First-principles data

formula; space group; system; method; highest power factor over relaxation time (300 K) [×10¹⁰ W/(m K² s)]; highest power factor over relaxation time (600 K) [×10¹⁰ W/(m K² s)]; highest power factor over relaxation time (900 K) [×10¹⁰ W/(m K² s)]
BaSr5Te6; C2/m; electrons; r2SCAN+SOC; 10; 27; 45